DFT results

At the r²SCAN+rVV10 level, a 2D form of YHBrI (space group P6$_{3}$mc) (2-layer) (remark: doubtful) shows an ionization potential (IP) of 6.18 eV.
According to r²SCAN+D3(BJ)+SOC, the (010) surface of Li$_{2}$FrAs (space group Pmmn) (film thickness 14.1 Å) has an ionization potential (IP) of 2.69 eV.
At the MS-PBEl level, the (11-20) surface of B$_{5}$PAs$_{3}$Sb (space group R3m) (film thickness 6.8 Å) shows an ionization potential (IP) of 5.29 eV.
According to HSE06 hybrid DFT, the (100) surface of InAl4Sb5 (space group I-4m2) (4.4 Å film) has an ionization potential (IP) of 5.35 eV.
According to DFT (PBEsol), the (100) surface of Au$_{3}$Pd$_{4}$Sc (space group I4/mmm) (film thickness 8.2 Å) has an ionization potential (IP) of 4.88 eV.
According to DFT (PBEsol), P$_\text{Sb}$ in a sheet of BiSbSeTe$_{2}$ (1 out of 7) (remark: doubtful) has an ionization potential (IP) of 5.10 eV.
At the r²SCAN+D3(BJ) level, the (010) surface of Y2S3 (space group Pnma) (5.7 Å film) shows an ionization potential (IP) of 5.91 eV.
At the r2SCAN meta-GGA level, the (001) surface of CaO$_{2}$ (calcium peroxide) (space group Immm) (film thickness 6.8 Å) shows an ionization potential (IP) of 3.89 eV.
At the rVV10 level, a sheet of BaBi2O4 (space group R-3m) (1 layer) shows an ionization potential (IP) of 4.80 eV.
According to DFT (PBEsol), the (100) surface of AcZn2VN4 (space group I-42m) (10.7 Å film) has an ionization potential (IP) of 5.09 eV.
According to r2SCAN meta-GGA, the (001) surface of WYN$_{3}$ (space group Cmcm) (film thickness 6.0 Å) has an ionization potential (IP) of 6.45 eV.
According to HSE06 hybrid DFT, the (10-10) surface of VGaO3 (space group P63/mmc) (10.9 Å film) has an ionization potential (IP) of 6.02 eV.
At the r2SCAN meta-GGA level, the (010) surface of ordered Cd$_{0.6}$Zn$_{0.4}$Te (space group Cm) (film thickness 4.5 Å) shows an ionization potential (IP) of 5.62 eV.
At the WC level, the (100) surface of Ag2InGaTe4 (space group I-42m) (6.3 Å film) shows an ionization potential (IP) of 4.66 eV.
At the HSE06 hybrid DFT level, the (001) surface of scheelite-type scandium vanadate (film thickness 10.6 Å) shows an ionization potential (IP) of 8.93 eV.
At the HSE06 hybrid DFT level, the (11-20) surface of Ga$_{2}$In$_{3}$P$_{4}$Sb (space group R3m) (film thickness 6.2 Å) shows an ionization potential (IP) of 5.49 eV.
According to r²SCAN+D3(BJ), a 2D form of ordered SnS$_{1.5}$Se$_{0.5}$ (space group Cm) (2-layer) (remark: doubtful) has an ionization potential (IP) of 6.76 eV.
At the HSE06+D3 level, a 2D form of LaHCl$_{2}$ (space group R3m) (2-layer) shows an ionization potential (IP) of 8.35 eV.
At the optB88-vdW level, the (010) surface of Cs2SrZn2S4 (space group C2/m) (8.1 Å film) shows an ionization potential (IP) of 4.42 eV.
At the HSE06 hybrid DFT level, the (100) surface of Pb$_{7}$S$_{3}$Se$_{4}$ (space group C2/m) (film thickness 8.6 Å) shows an ionization potential (IP) of 4.80 eV.
At the HISS level, the (11-20) surface of AuCaAs (space group P6$_{3}$mc) (film thickness 8.8 Å) shows an ionization potential (IP) of 4.62 eV.
At the DFT (PBEsol) level, the (100) surface of Cd$_{4}$MgS$_{3}$Te$_{2}$ (space group I-4m2) (film thickness 4.3 Å) shows an ionization potential (IP) of 5.45 eV.
According to HISS, the (100) surface of Zn$_{2}$NI (space group Pnma) (film thickness 9.5 Å) has an ionization potential (IP) of 6.79 eV.
At the r²SCAN+D4 level, the (100) surface of Zn$_{4}$CdS$_{4}$Se (space group I-4m2) (film thickness 5.8 Å) shows an ionization potential (IP) of 5.93 eV.
At the DFT (PBEsol) level, the (100) surface of HgCd$_{2}$S$_{2}$Te (space group I-4m2) (film thickness 4.3 Å) shows an ionization potential (IP) of 5.31 eV.
According to r²SCAN+D4, the (100) surface of AuFrSe (space group Cmcm) (film thickness 3.6 Å) has an ionization potential (IP) of 3.95 eV.
At the HSE06 hybrid DFT level, the (001) surface of Rb2CdF4 (space group I4/mmm) (20.7 Å film) shows an ionization potential (IP) of 7.02 eV.
According to HISS+SOC, the (110) surface of KCsSiH$_{6}$ (space group F-43m) (film thickness 11.4 Å) has an ionization potential (IP) of 5.25 eV.
According to DFT (PBEsol), the (10-10) surface of Rb2AuCl (space group R-3m) (5.4 Å film) has an ionization potential (IP) of 4.49 eV.
At the DFT (PBEsol) level, the (11-20) surface of Zn$_{3}$MgS$_{3}$Se (space group P3m1) (film thickness 3.9 Å) shows an ionization potential (IP) of 6.27 eV.
At the DFT (PBEsol) level, the (001) surface of Pb$_{4}$SSe$_{2}$Te (space group C2/m) (film thickness 14.2 Å) shows an ionization potential (IP) of 5.31 eV.
At the r2SCAN meta-GGA level, the (11-20) surface of TlY$_{2}$RbS$_{4}$ (space group P-6m2) (film thickness 4.0 Å) shows an ionization potential (IP) of 5.53 eV.